Computed values

When one impact of a neutral 25 eV He atom on pristine W(100) (perpendicular impact on a slab at 0 K, lateral offsets of 0.70 Å from an uppermost W and 1.57 Å from W lying 1.5 Å below the top, depth positive below the highest host atom) is calculated with r²SCAN molecular dynamics (remark: one trajectory, not a mean), the projectile's kinetic energy 10.8 fs into the simulation is 20.17 eV, the projectile's kinetic energy 12.8 fs into the simulation is 21.32 eV, the projectile's kinetic energy 18.9 fs into the simulation is 21.44 eV, the projectile's kinetic energy 25 fs into the simulation is 21.12 eV, the projectile's kinetic energy 31.4 fs into the simulation is 23.39 eV and the projectile's kinetic energy 37.2 fs into the simulation is 23.60 eV. When one impact of a neutral 4 eV Xe atom on bare Pt(111) (incident at 45° from the normal, on a line that passes 1.53 Å from Pt at the top and 1.54 Å from Pt at the top, slab at 0 K, depths below the host's highest atom, negative above it) is calculated with r²SCAN molecular dynamics (remark: one trajectory, not a mean), the projectile's kinetic energy 148.3 fs into the simulation is 2.12 eV, the projectile's kinetic energy 172.3 fs into the simulation is 2.04 eV, the projectile's kinetic energy 244.3 fs into the simulation is 2.49 eV, the projectile's kinetic energy 316.3 fs into the simulation is 2.56 eV, the projectile's kinetic energy 352.3 fs into the simulation is 2.54 eV and the projectile's kinetic energy 424.3 fs into the simulation is 2.48 eV.